Computed values

At the dielectric-dependent r2SCAN hybrid on r2SCAN geometries level, Be interstitial at the c-screw threading dislocation of GaN (P6₃mc, No. 186) (pure screw, b = [0001] along its own line, minimum-energy core found, single defect in a cell 10.4 Å long along the line) (remark: the same calculation in r2SCAN missed its lab check in Si) shows a binding energy to the dislocation (positive if they attract, Fermi level at mid-gap, charge 0 at the core and +2 in the bulk) of 3.06 eV.
At the HSE06 on r2SCAN geometries level, the C vacancy at the C core of the Frank partial of vacancy type in SiC (P63mc) (4H polytype, Burgers vector 1/4[0001], line along ⟨11-20⟩, fault plane (0001), lowest core structure found, one defect per 12.3 Å of line) (remark: the same calculation in r2SCAN missed its lab check in Si; may include the metastable core's own relaxation) shows a binding energy to the dislocation (positive if they attract, Fermi level 0.74 eV above the valence band) of 2.96 eV and a binding energy to the dislocation (positive if they attract, Fermi level 2.27 eV above the valence band) of 4.58 eV.
At the r2SCAN level, S substituting for Zn at the Zn core of a 30° Shockley partial in SZn (F4̄3m, No. 216) (Burgers vector 1/6⟨112⟩, line along ⟨110⟩, glide plane (111), core structure: glide set, unreconstructed, one defect per 15.2 Å of line) (remark: this method missed its lab check in Si) shows a binding energy to the dislocation (positive if they attract, charge 0) of 1.56 eV.
At the RPBE on PBEsol geometries level, Bi replacing Ta at a ⟨100⟩ dislocation of edge character in Ta (Im3̄m, No. 229) (Burgers vector b = ⟨100⟩, ξ = ⟨011⟩, glide on (011), linear defect density of 1 per 9.3 Å) (remark: the same calculation in r2SCAN missed its lab check) shows a binding energy to the dislocation (positive if they attract) of 0.81 eV.
At the HSE06 on r2SCAN geometries level, silicon on the gallium sublattice at the Sb-core 30° Shockley partial dislocation in GaSb (F4̄3m, No. 216) (Burgers vector 1/6⟨112⟩, line along ⟨110⟩, glide plane (111), core structure: glide set, with its core atoms paired along the line, one defect per 17.3 Å of line) (remark: the same calculation in r2SCAN missed its lab check in Si; includes the potential of a charged line, which depends on the cell; an electronic state is unsure) shows a binding energy to the dislocation (positive if they attract, Fermi level 0.1 eV above the valence band) of 0.06 eV and a binding energy to the dislocation (positive if they attract, Fermi level 0.65 eV above the valence band) of 0.39 eV.
According to r2SCAN, Fe substituting for B at the B core of a 90° Shockley partial in AsB (F4̄3m, No. 216) (Burgers vector 1/6⟨112⟩, line along ⟨110⟩, glide plane (111), core structure: glide set, with the double-period reconstruction, one defect per 13.5 Å of line) (remark: this method missed its lab check in Si) has a binding energy to the dislocation (positive if they attract, charge +1) of 1.59 eV and a binding energy to the dislocation (positive if they attract, charge 0) of 1.59 eV.
According to r2SCAN, Be interstitial at the In-core 90° Shockley partial dislocation in InP (F4̄3m, No. 216) (Burgers vector 1/6⟨112⟩, line along ⟨110⟩, glide plane (111), core structure: glide set, with the double-period reconstruction, one defect per 16.7 Å of line) (remark: this method missed its lab check in Si; the clean core has a lower form, which was corrected for; the core shifts or is rebuilt, so it depends on the defects' spacing; includes the potential of a charged line, which depends on the cell) has a binding energy to the dislocation (positive if they attract, charge +2) of 1.50 eV.
At the HSE06 on r2SCAN geometries level, Al-site Sn at an a+c mixed threading dislocation (TMD) in AlN (P6₃mc, No. 186) (Burgers vector b = 1/3⟨11-23⟩, ξ ∥ [0001], glide plane (11̄00), most stable core structure found, defect spacing of 10.0 Å along the dislocation line) (remark: the same calculation in r2SCAN missed its lab check in Si; may not be converged with the cell's size) shows a binding energy to the dislocation (positive if they attract, Fermi level at mid-gap, charge -1 at the core and +1 in the bulk) of 1.20 eV, a binding energy to the dislocation (positive if they attract, charge +1) of 1.02 eV and a binding energy to the dislocation (positive if they attract, charge -1) of 4.61 eV.
According to RPBE on PBEsol geometries, substitutional Y (Ir site) at the 1/2⟨110⟩ dislocation of edge character in Ir (Fm3̄m, No. 225) (b = 1/2⟨110⟩, ξ ∥ ⟨112⟩, (111) glide plane, defect repeated periodically every 9.4 Å along the line) (remark: the same calculation in r2SCAN missed its lab check in other metals) has a binding energy to the dislocation (positive if they attract) of 3.53 eV.
At the HSE06 on r2SCAN geometries level, Na_Zn at the perfect screw dislocation in TeZn (F4̄3m, No. 216) (b = 1/2⟨110⟩, ξ ∥ ⟨110⟩, lowest-energy core among those found, 17.3 Å of line per defect) (remark: the same calculation in r2SCAN missed its lab check in Si) shows a binding energy to the dislocation (positive if they attract, Fermi level 0.13 eV above the valence band) of 1.73 eV and a binding energy to the dislocation (positive if they attract, Fermi level 1.84 eV above the valence band) of 0.87 eV.
According to HSE06 on r2SCAN geometries, substitutional P on the As site at the As core of a Lomer dislocation in AsGa (F4̄3m, No. 216) (Burgers vector 1/2⟨110⟩, line along ⟨110⟩, glide plane (001), core structure: 5/7 ring, one defect per 16.0 Å of line) (remark: the same calculation in r2SCAN missed its lab check in Si; the crystal between the cell's cores is strongly sheared) has a binding energy to the dislocation (positive if they attract, Fermi level 0.28 eV above the valence band) of 0.30 eV and a binding energy to the dislocation (positive if they attract, Fermi level 0.69 eV above the valence band) of 0.30 eV.
At the HSE06 on r2SCAN geometries level, interstitial Pt at the 30° Shockley partial in Si (Fd-3m) (Burgers vector 1/6⟨112⟩, line along ⟨110⟩, glide plane (111), core structure: glide set, with its core atoms paired along the line, one defect per 15.4 Å of line) (remark: the same calculation in r2SCAN missed its lab check) shows a binding energy to the dislocation (positive if they attract, charge 0) of 1.22 eV.
According to r2SCAN, O on an interstitial site at the 90° Lomer dislocation in Ge (Fd3̄m, No. 227) (Burgers vector 1/2⟨110⟩, line along ⟨110⟩, glide plane (001), core structure: 5/7 ring, one defect per 16.1 Å of line) (remark: this method missed its lab check in Si; the clean dislocation would itself be charged; the crystal between the cell's cores is strongly sheared) has a binding energy to the dislocation (positive if they attract, charge 0) of 1.25 eV.
According to r2SCAN, Sn_C at the 90° Shockley partial in C (Fd3̄m, No. 227) (Burgers vector 1/6⟨112⟩, line along ⟨110⟩, glide plane (111), core structure: glide set, with the double-period reconstruction, one defect per 10.1 Å of line) (remark: this method missed its lab check in Si; the core shifts or is rebuilt, so it depends on the defects' spacing) has a binding energy to the dislocation (positive if they attract, charge 0) of 5.01 eV.
At the HSE06 on r2SCAN geometries level, Ni dopant on the Ga sublattice at the P-core Lomer dislocation (pure edge) in GaP (F4̄3m, No. 216) (Burgers vector 1/2⟨110⟩, line along ⟨110⟩, glide plane (001), core structure: 5/7 ring, one defect per 15.4 Å of line) (remark: the same calculation in r2SCAN missed its lab check in Si; may be much too strong, as the cell's other dislocations add to the shear; includes the potential of a charged line, which depends on the cell; the crystal between the cell's cores is strongly sheared) shows a binding energy to the dislocation (positive if they attract, charge -1) of 0.87 eV and a binding energy to the dislocation (positive if they attract, charge -2) of 1.36 eV.
According to dielectric-dependent r2SCAN hybrid on r2SCAN geometries, copper on the aluminum sublattice at the P-core 30° Shockley partial dislocation in AlP (F4̄3m, No. 216) (Burgers vector 1/6⟨112⟩, line along ⟨110⟩, glide plane (111), core structure: glide set, with its core atoms paired along the line, one defect per 15.5 Å of line) (remark: the same calculation in r2SCAN missed its lab check in Si; includes the potential of a charged line, which depends on the cell) has a binding energy to the dislocation (positive if they attract, charge -1) of 1.00 eV.